According to r²SCAN, Ga-site Zn at a perfect 60° dislocation with Ga core in gallium monoarsenide (F-43m) (Burgers vector 1/2⟨110⟩, line along ⟨110⟩, glide plane (111), core structure: glide set, with a 5/7 ring and a single period, one defect per 16.0 Å of line) has a Zn nearest-neighbour distance at the dislocation core (q = -1) of 2.45 Å, a Löwdin Q(Zn), core site, charge state -1 of 1.22 e, a distance of the lowest-energy site from the dislocation core centre, charge state -1 of 3.1 Å and an excess Voronoi volume, in the undecorated dislocation core, of the lowest-energy site for defect charge -1 of 8.7 %. According to r²SCAN, an Zn atom dissolved interstitially in amorphous Y2O3 (charge +1 e, most stable site in each amorphous cell, cell-averaged) (remark: this method missed its lab check; a learned potential made the glass) has a dNN of Zn of 1.93 Å. According to r²SCAN, an additional zinc atom in an amorphous SiBCN matrix containing 8% hydrogen (charge +2 e, most stable site in each amorphous cell, cell-averaged) (remark: this method missed its lab check; the glass is a bond-switching model; charge or spin leaves the guest in some cells; the guest binds to a flaw of the glass in some cells) has a dNN of Zn of 2.01 Å.